| crystal | system | theory | remark | average back-bond ICOHP to C before surface modification (bonds that stay intact, surface C that receives 1 added H) [eV] | ICOHP_avg,after of retained C–C back bonds for surface C coordinated by 1 added H [eV] |
|---|---|---|---|---|---|
| H-adsorbed diamond(100) (θ = 15.8 H/nm², clean starting surface: 2×1, symmetric dimers) | lateral cell area of 1.01 nm² | r²SCAN+rVV10 | from a provisional projection; r2SCAN+rVV10's magnetism here may be an artefact | -12.84 | -10.08 |